Calculated properties

Calculations on Sc2SeS2 in Immm (temperature: 600, carriers: electrons, doping: 19) with DFT (r2SCAN) yield a longitudinal elastic constant cl (input to AMSET) of 111 GPa.